Calculated properties

Crystal & Space group & Case & Functional & Remark & Result \\
\hline
low-cristobalite SiO2 (101) facet terminated by single silanols at 4.9/nm² & - & Ru atom (in H3N2Ru; bonded to 2 N, and to 2 O of the surface) of the adsorbed product of the step O-Ru(C5H5)* + N2H4 → O-Ru(NHNH2)* + CpH (earlier: RuCp2 binds at O-H and loses Cp as CpH), 0.61 nm⁻² coverage & r2SCAN ΔSCF on r2SCAN+rVV10 geometries & its lab check passed, but had no case like this; its calibration, in a metal, may not carry over; the product may have lower forms; about the mean of a spin-split line; less sure for a transition metal in a compound & core-level Ru 3d5/2 binding energy (from the vacuum level of the adsorbate-free surface, calibrated to one measured line) 286.97 eV \\
monoclinic HfO2 & No. 14 & lanthanum on the hafnium site paired with an oxygen vacancy, O sublattice position coordinated by 3 Hf atoms, mean separation 2.08 Å, total spin magnetization 0 μB (charge state -1), 1 μB (charge state -2) & HSE06 & - & mass-weighted displacement ΔQ between the charge states (-1/-2) 2.09 amu^½ Å; largest displacement of an atom between the charge states (-1/-2) 0.10 Å \\